First-principles data

amorphous MoO3 with 4.1 × 10¹⁴ OH/cm² (model of Mo native oxide), reaction OH* + BuPO3H2 → O2P(OH)Bu* + H2O (BuPO3H2 = butylphosphonic acid), 1.46 nm² supercell by r2SCAN+rVV10 (remark: not checked against measurements; one patch of a glass that a learned potential made; the path is probably at a poor site) -> ΔE, separated reactants → adsorbed products -1.46 eV, reaction energy from the separated reactants to the separated products -0.24 eV, product desorption energy 1.22 eV
freestanding ZrO2 membrane with (111) faces and 2 cation layers, derived from the monoclinic P21/c polymorph, clean surface by one-shot HSE06 on r2SCAN+rVV10 orbitals and geometries (remark: this method missed its lab check; the k-mesh can miss a band edge) -> bulk-referenced ionization potential (average of the two surfaces) 7.94 eV
bare W(110) surface, reaction Hf(NO3)4 → HfN4O12* (with its ring open) at a full inhibitor layer of aniline (bound by aniline → C6H6N* + ½ H2; 2.0 per nm²), 1.48 nm² supercell, gas pressure 10 Pa by transition-state theory on r2SCAN+rVV10 (remark: not checked against measurements; from a constrained structure, not a true saddle; other bonds change too; with estimated vibrations) -> log10 of net reaction events per site per second at 150 °C, disregarding competing reactions 4.1, log10 of net reaction events per site per second at 250 °C, disregarding competing reactions 4.0, log10 of net reaction events per site per second at 350 °C, disregarding competing reactions 4.0
amorphous InGaZnO4 of low density (5.53 g/cm³), O atom (bonded to 2 In and 1 Ga; 3.19 Å from the defect) at an O vacancy holding one H (charge +1; as H on metal; the missing O was bonded to 2 In, 1 Ga and 1 Zn; nearest metals Ga at 1.8 Å, In at 2.2 Å, In at 2.6 Å, Zn at 3.6 Å and Zn at 3.7 Å) by DFT-r2SCAN (remark: not checked against measurements; a learned potential made the glass; includes a lasting rearrangement of the glass; without the cell's charged background, about 0.2 eV higher per unit of positive charge; with the core hole its sign may differ) -> initial-state ΔBE(O 1s) vs. the O mean in the defect-free film -0.05 eV, O 1s BE shift (initial state only, same atom, defective minus pristine) 0.06 eV